Calculated properties

ordered In0.75Ga0.25N (Pm-3m)
functional: PET-OMAD-S (machine-learned potential)
G_H: 106.5 GPa
Young's modulus (Voigt–Reuss–Hill average): 266.4 GPa
elastic stiffness constant C11: 281.2 GPa
elastic stiffness constant C12: 127.2 GPa
elastic stiffness constant C44: 132.3 GPa
polycrystalline Poisson's ratio ν (Hill average): 0.251

Ti2Pt3 (Cmcm)
functional: PET-OMat-S (machine-learned potential)
G_H: 51.96 GPa
Young's modulus (Voigt–Reuss–Hill average): 142.5 GPa
polycrystalline Poisson's ratio ν (Hill average): 0.371
longitudinal sound speed in the polycrystalline material: 4.222 km/s
v_t (polycrystal): 1.909 km/s
θ_D from elastic constants: 255.1 K

KTlBr2 (R-3m)
functional: SevenNet-0 (machine-learned potential)
G_H: 6.01 GPa
Young's modulus (Voigt–Reuss–Hill average): 15.57 GPa
elastic stiffness constant C11: 19.78 GPa
elastic stiffness constant C12: 8.08 GPa
elastic stiffness constant C13: 10.10 GPa
elastic stiffness constant C33: 18.51 GPa

Ba6Bi3N2 (I4/mmm)
functional: MACE-MPA-0 (machine-learned potential)
G_H: 11.68 GPa
Young's modulus (Voigt–Reuss–Hill average): 28.26 GPa
elastic stiffness constant C11: 31.81 GPa
elastic stiffness constant C12: 15.39 GPa
elastic stiffness constant C13: 7.02 GPa
elastic stiffness constant C33: 26.22 GPa

MnAg7 (I4/mmm)
functional: SevenNet-0 (machine-learned potential)
remark: doubtful
G_H: 17.60 GPa
Young's modulus (Voigt–Reuss–Hill average): 49.62 GPa
polycrystalline Poisson's ratio ν (Hill average): 0.410
longitudinal sound speed in the polycrystalline material: 3.485 km/s
v_t (polycrystal): 1.362 km/s
θ_D from elastic constants: 176.3 K

MgSn3S4 (R-3m), with the lattice vectors of MgPb3S4
functional: r2SCAN
G_H: 24.97 GPa
Young's modulus (Voigt–Reuss–Hill average): 64.11 GPa
elastic stiffness constant C11: 76.39 GPa
elastic stiffness constant C12: 37.13 GPa
elastic stiffness constant C13: 32.76 GPa
elastic stiffness constant C33: 87.24 GPa

Sc2Y2GaN5 (R-3m), with the lattice vectors of Sc2In2GaN5
functional: PBEsol
G_H: 132.5 GPa
Young's modulus (Voigt–Reuss–Hill average): 336.6 GPa
elastic stiffness constant C11: 416.5 GPa
elastic stiffness constant C12: 164.6 GPa
elastic stiffness constant C13: 149.0 GPa

ZrAu8 (I4/mmm)
functional: EAM (force field)
G_H: 20.21 GPa
Young's modulus (Voigt–Reuss–Hill average): 57.89 GPa
elastic stiffness constant C11: 179.0 GPa
elastic stiffness constant C12: 110.1 GPa
elastic stiffness constant C13: 137.3 GPa
elastic stiffness constant C33: 153.9 GPa

BaPdBi2 (Cmcm)
functional: PET-MAD-S 1.6 (machine-learned potential)
G_H: 16.97 GPa
Young's modulus (Voigt–Reuss–Hill average): 45.88 GPa
polycrystalline Poisson's ratio ν (Hill average): 0.351
longitudinal sound speed in the polycrystalline material: 2.897 km/s
v_t (polycrystal): 1.387 km/s
θ_D from elastic constants: 147.6 K

CdHg3Zn4Te8 (P3m1)
functional: PBEsol
G_H: 17.43 GPa
Young's modulus (Voigt–Reuss–Hill average): 46.30 GPa
elastic stiffness constant C11: 67.84 GPa
elastic stiffness constant C12: 34.86 GPa
elastic stiffness constant C13: 29.20 GPa
elastic stiffness constant C33: 81.54 GPa

Fe2Ni9Pb (P4/mmm)
functional: MACE-MPA-0 (machine-learned potential)
G_H: 79.40 GPa
Young's modulus (Voigt–Reuss–Hill average): 207.3 GPa
elastic stiffness constant C11: 257.3 GPa
elastic stiffness constant C12: 139.0 GPa
elastic stiffness constant C13: 140.6 GPa
elastic stiffness constant C33: 241.1 GPa

FeCuNi3 (Imm2)
functional: PET-OMat-S (machine-learned potential)
G_H: 78.24 GPa
Young's modulus (Voigt–Reuss–Hill average): 204.2 GPa
polycrystalline Poisson's ratio ν (Hill average): 0.305
longitudinal sound speed in the polycrystalline material: 5.620 km/s
v_t (polycrystal): 2.978 km/s
θ_D from elastic constants: 443.9 K

Ir3Pt4Cu (P4/mmm), with the lattice vectors of Co3Pt4Cu
functional: MACE-MPA-0 (machine-learned potential)
G_H: 162.0 GPa
Young's modulus (Voigt–Reuss–Hill average): 433.6 GPa
elastic stiffness constant C11: 676.3 GPa
elastic stiffness constant C12: 289.0 GPa
elastic stiffness constant C13: 375.1 GPa
elastic stiffness constant C33: 585.7 GPa

CsNO2 (P3121)
functional: r2SCAN
G_H: 7.41 GPa
Young's modulus (Voigt–Reuss–Hill average): 19.68 GPa
elastic stiffness constant C11: 30.75 GPa
elastic stiffness constant C12: 12.70 GPa
elastic stiffness constant C13: 13.45 GPa

CaLaGaPb (Amm2)
functional: PET-OMat-S (machine-learned potential)
G_H: 21.09 GPa
Young's modulus (Voigt–Reuss–Hill average): 54.37 GPa
polycrystalline Poisson's ratio ν (Hill average): 0.289
longitudinal sound speed in the polycrystalline material: 3.392 km/s
v_t (polycrystal): 1.848 km/s
θ_D from elastic constants: 196.1 K

Ta5Mo3 (P4/mmm)
functional: EAM (force field)
G_H: 81.00 GPa
Young's modulus (Voigt–Reuss–Hill average): 215.3 GPa
elastic stiffness constant C11: 289.5 GPa
elastic stiffness constant C12: 168.8 GPa
elastic stiffness constant C13: 166.3 GPa
elastic stiffness constant C33: 304.8 GPa

Fe3Ni5 (Cmmm)
functional: SevenNet-l3i5 (machine-learned potential)
G_H: 72.59 GPa
Young's modulus (Voigt–Reuss–Hill average): 195.2 GPa
polycrystalline Poisson's ratio ν (Hill average): 0.344
longitudinal sound speed in the polycrystalline material: 5.968 km/s
v_t (polycrystal): 2.908 km/s
θ_D from elastic constants: 435.4 K

SrMg2As2O8 (R-3)
functional: SevenNet-0 (machine-learned potential)
G_H: 34.45 GPa
Young's modulus (Voigt–Reuss–Hill average): 84.87 GPa
elastic stiffness constant C11: 158.4 GPa
elastic stiffness constant C12: 64.06 GPa
elastic stiffness constant C13: 26.75 GPa
elastic stiffness constant C33: 41.88 GPa

Ca5Pt2Sn (I4/mcm), with the lattice vectors of Sr5Pt2Sn
functional: SevenNet-l3i5 (machine-learned potential)
G_H: 8.05 GPa
Young's modulus (Voigt–Reuss–Hill average): 20.40 GPa
elastic stiffness constant C11: 27.74 GPa
elastic stiffness constant C12: 14.64 GPa
elastic stiffness constant C13: 7.45 GPa
elastic stiffness constant C33: 20.50 GPa

Sc4SnGeSe2 (P2/m)
functional: PET-OMAD-S (machine-learned potential)
G_H: 37.96 GPa
Young's modulus (Voigt–Reuss–Hill average): 97.48 GPa
polycrystalline Poisson's ratio ν (Hill average): 0.284
longitudinal sound speed in the polycrystalline material: 4.914 km/s
v_t (polycrystal): 2.699 km/s
θ_D from elastic constants: 324.3 K

Bi4SnSe4 (C2/m)
functional: GFN1-xTB (tight binding)
G_H: 16.12 GPa
Young's modulus (Voigt–Reuss–Hill average): 38.80 GPa
polycrystalline Poisson's ratio ν (Hill average): 0.203
longitudinal sound speed in the polycrystalline material: 2.296 km/s
v_t (polycrystal): 1.402 km/s
θ_D from elastic constants: 150.8 K

AgTiTe2 (Cm)
functional: MACE-MPA-0 (machine-learned potential)
G_H: 14.80 GPa
Young's modulus (Voigt–Reuss–Hill average): 40.23 GPa
elastic stiffness constant C11: 58.94 GPa
elastic stiffness constant C12: 27.33 GPa
elastic stiffness constant C13: 50.52 GPa
elastic stiffness constant C33: 107.2 GPa

NbRhCu4 (F-43m)
functional: SevenNet-l3i5 (machine-learned potential)
G_H: 55.80 GPa
Young's modulus (Voigt–Reuss–Hill average): 152.9 GPa
elastic stiffness constant C11: 274.9 GPa
elastic stiffness constant C12: 155.8 GPa
elastic stiffness constant C44: 53.43 GPa
polycrystalline Poisson's ratio ν (Hill average): 0.370

Ba4Au2AsP (P2/m)
functional: r2SCAN
G_H: 14.84 GPa
Young's modulus (Voigt–Reuss–Hill average): 37.72 GPa
polycrystalline Poisson's ratio ν (Hill average): 0.271
longitudinal sound speed in the polycrystalline material: 2.845 km/s
v_t (polycrystal): 1.595 km/s